Computed values

formula  system  method  remark  result
an O vacancy with added NH near the interface of Si4O5N2 on Si(001)  0.3 Å into the amorphous Si4O5N2 from interface 1  HISS  one site in one model; a metastable level in HSE06; the passivant doesn't stay bonded at the defect; its rebonding leaves an atom further out short of a bond; the same calculation in HSE06 missed its lab check  defect level (-1/-2) above EV of silicon 1.33 eV
oxygen vacancy near the SiO2/Si(111) interface  interface 2, depth 2.5 Å into a-SiO2, 2 silicon neighbors  HSE  one site in one model; a metastable level; a lower state of another sort isn't counted; this method missed its lab check  defect level (+2/+1) above EV of silicon 0.77 eV; depth of the (+2/+1) transition level below the Si conduction band edge 0.36 eV; ε(+2/+1) − E_VBM, a-SiO2 4.38 eV; E_CBM(a-SiO2) − ε(+2/+1) 3.09 eV
O vacancy with added H near the interface of La-doped HfO2/SiO2 on Si(001)  0.2 Å into the amorphous HfO2 from interface 2, the first interface of SiO2 with HfO2  HISS  one site in one model; the passivant doesn't stay bonded at the defect; includes a wider rearrangement of the stack; its depth differs with its charge; the same calculation in HSE06 missed its lab check  defect level (+3/+1) above EV of silicon 0.83 eV
a Si dangling bond (backed by three Si) with N in place of the Si near the interface of Al2O3 on Si(001)  0.9 Å into the Si from interface 1, the upper (001) face of Si against Al2O3  TASK  one site in one model; one charge is only metastable; the same calculation in HSE06 missed its lab check  defect level (0/-1) above EV of silicon 1.56 eV; defect level (0/-2) above EV of silicon 1.35 eV; defect level (-1/-2) above EV of silicon 1.14 eV
oxygen vacancy near the HfO2/Si(001) interface  interface 1: HfO2/top Si(001) face, depth into amorphous HfO2: 5.3 Å, site coordination: 3 Hf  TASK  one site in one model; one charge is only metastable; the glass itself may hold the carrier; the same calculation in HSE06 missed its lab check  defect level (+1/0) above EV of silicon 1.64 eV
N dangling bond (backed by two Si) near the interface of Si3N4 on Si(001)  0.4 Å deep in a-Si3N4, measured from interface 1  r²SCAN  one site in one model; the defect moves or rebonds away from this site; the same calculation in HSE06 missed its lab check  defect level (0/-1) above EV of silicon 0.34 eV